Calculated properties

With DFT (r2SCAN), we obtain for a (010)-oriented surface of orthorhombic RbNa2AuO2 (Pnnm, orthorhombic) (10.1 Å thin film) an electron affinity of 0.8 eV.

Calculations on a (100)-oriented surface of tetragonal LaRhPdP2 (P4/nmm, tetragonal) (4.2 Å thin film) with DFT (LDA) yield a N(E) within ~0.2 eV of E_F of 0.896 states/eV per atom.

With DFT-PBEsol, we obtain for tetragonal SrCoRuGe2 (I-4m2, tetragonal) a frequency of the lowest Γ-point optical mode (negative values denote imaginary frequencies) of 131.8 cm^-1.

Calculations on the (001) surface of FeZn2 (Cmcm) (6.3 Å film) with hybrid DFT (HSE06) (remark: doubtful) yield a spin polarization near the Fermi level of -0.51 %.

With PBEsol+DMFT, we obtain for monoclinic Cu4MnTe3Se (Cm, monoclinic) a calculated band gap of 0.0 eV.

Calculations on a (110)-oriented surface of monoclinic Ba2Zr3O8 (C2/m, monoclinic) (11.5 Å thin film) with r2SCAN+rVV10 yield an electron affinity of 1.2 eV.

Calculations on a slab cut parallel to the (100) plane of ZrS (thickness ≈ 9 Å, Te substituted for the outermost S) with HISS yield a calculated band gap of 0.0 eV.

In experiments on undoped Cu2ZnSiTe4 (tetragonal, I-42m), the band gap is 1.47 eV. Calculations on substitutional carbon on the silicon site (C_Si) in stannite-type Cu2ZnSiTe4 (site fraction 1/5) with hybrid DFT (HSE06) (remark: doubtful) yield a calculated max. energy gap near E_F of 0.880 eV.

Calculations on monoclinic HfZrN (P2/m, monoclinic) with PET-OMAD-S (machine-learned potential) yield a Debye temperature Θ_D from the average sound velocity of 375.1 K.

With DFT (r2SCAN), we obtain for the (100) surface of Na3VBr6 (C2) (10.1 Å film) (remark: doubtful: the cells may differ in a second way, such as a distortion that only some of them made, so their differences needn't come from the stated change) an electron affinity of 5.9 eV.

With SOGGA, we obtain for monoclinic Sr2Ga2Al (C2/m, monoclinic) a N(E) within ~0.2 eV of E_F of 0.552 states/eV per atom.

With PET-OMat-S (machine-learned potential), we obtain for tetragonal V4MnAl (P4/mmm, tetragonal) a frequency of the lowest Γ-point optical mode (negative values denote imaginary frequencies) of 130.9 cm^-1.

Calculations on As substituting for N (site 5 of 7) in Ti7VCN7 (R3m) (14.3% As) with hybrid DFT (HSE06) yield a N(E) within ~0.4 eV of E_F of 0.371 states/eV per atom.

With hybrid DFT (HSE06), we obtain for orthorhombic SrHN (Pnma, orthorhombic) (remark: doubtful: it relaxed to a cell whose proportions differ from the given one's by over 8%) a calculated band gap of 2.7 eV.

Calculations on a (010)-oriented surface of orthorhombic Pb2SnS3 (Pmmn, orthorhombic) (12.4 Å thin film) with MACE-MPA-0 (machine-learned potential) yield an E_surf of 0.1 J/m².

With DFT (r2SCAN), we obtain for orthorhombic Ca20InHg11 (Cmm2, orthorhombic) a unit cell dimension a of 11.54 Å, a b of 15.05 Å and a c lattice constant of 11.40 Å.

Calculations on a neutral gold vacancy (V_Au) in tetragonal BaAu2AgGa (I-4m2, tetragonal) (relative to the pure elements, supercell of 25 atoms) with MACE-MPA-0 (machine-learned potential) yield an energy of formation of 0.6 eV.

With DFT-PBEsol, we obtain for hexagonal Ti4C2SbP (P-6m2, hexagonal) a bulk modulus B of 170 GPa.

With DFT-PBEsol, we obtain for substitutional zirconium on the tin site (Zr_Sn) in L12 Ni3Sn (site fraction 1/8) a N(E) within ~0.4 eV of E_F of 0.787 states/eV per atom.

With DFT-PBEsol, we obtain for monoclinic PtCu5 (P2/m, monoclinic) a N(E) within ~0.2 eV of E_F of 0.311 states/eV per atom.

Calculations on a neutral bromine vacancy (V_Br) (site 2 of 2) in rhombohedral CsNaPb2Br6 (R3, rhombohedral) (relative to the pure elements, supercell of 30 atoms) with DFT-PBEsol yield an energy of formation of 3.0 eV.

Calculations on a (110)-oriented surface of cubic CrIrGa2 (Fm-3m, cubic) (8.5 Å thin film) with PBEsol+DMFT yield a maximum long-time d-shell magnetic moment in the paramagnetic phase of 3.827 μ_B and a largest instantaneous d-shell magnetic moment of 4.001 μ_B.

With DFT (LDA), we obtain for a (100)-oriented surface of orthorhombic Ni3CuAl2 (Cmmm, orthorhombic) (3.5 Å thin film) a workfunction of 4.5 eV.

Calculations on substitutional aluminum on the zinc site (Al_Zn) in monoclinic Pd7ZnSb2As2 (C2/m, monoclinic) (site fraction 1/4) with DFT-PBEsol yield a N(E) within ~0.4 eV of E_F of 0.439 states/eV per atom.